Computed values

| Compound | System | Method | Remark | log10 of the uptake rate ratio of Mo(110) to SiOCH at 250 °C | log10 of the uptake rate ratio of Mo(110) to SiOCH at 350 °C |
|---|---|---|---|---|---|
| Mo(110) (bare) versus SiOCH, represented by methylated amorphous SiO2 with 2.8 Si–CH3 and 1.4 OH per nm² | initial uptake of bis(ethylcyclopentadienyl)ruthenium after the inhibitor bis(dimethylamino)dimethylsilane (100 Pa; a layer with a one-molecule gap in each cell wherever it stays, which leaves SiOCH with none), precursor pressure of 10 Pa | transition-state theory on optB88-vdW//r2SCAN+rVV10 (no better than guessing on published processes) | r2SCAN+rVV10 missed its lab check on sticking probabilities; first steps on ideal surfaces, not a film's selectivity; one patch of a glass that a learned potential made; the slab may have a lower form; this approach missed its lab check on selectivity; uptake on Mo(110) may be too high; uptake on SiOCH may be too high | 14.7 | 12.4 |